unsupported (011) nanosheet comprising 6 cationic layers of orthorhombic Pca21-HfO₂, polar axis along c, clean surfaces by r2SCAN+rVV10 (remark: not checked against measurements; it may have no barrier to the lower form; only metastable) → vacuum level at the polarization's positive face minus that at its negative face -1.31 eV
unsupported (101) nanosheet comprising 8 cationic layers of orthorhombic Pca21-Hf₀.₅Zr₀.₅O₂, polar axis c, Hf and Zr in alternate planes, in-plane lattice relaxed, with areas as cut, with 1 × (OH⁻ added on the positive face and H⁺ added on the negative face) per 37 Å² cell by PBEsol on r2SCAN+rVV10 geometries (remark: not checked against measurements; sensitive to the arrangement of H) → vacuum level at the polarization's positive face minus that at its negative face -0.07 eV
a free-standing (001) film of 12 cation layers cut from polar orthorhombic (Pca21) ZrO2, polar axis c, with 1 × (OH⁻ added on the positive face and H⁺ added on the negative face) per 27 Å² cell by PBEsol on r2SCAN+rVV10 geometries (remark: not checked against measurements; sensitive to the arrangement of H) → vacuum level at the polarization's positive face minus that at its negative face 0.31 eV